compound; space group; case; method; remark; result
tetragonal Mg-Sc-Ni compound MgSc₃Ni₂; P4/mmm, tetragonal; -; PBEsol; without LO-TO splitting; ω_max(Γ) 273 cm⁻¹
tetragonal Ni-Al compound NiAl₅; I4/mcm, tetragonal; substitutional Si impurity at the Al site (Si_Al) (10-fold site), 1 in 40; PBEsol; -; substitution energy 0.27 eV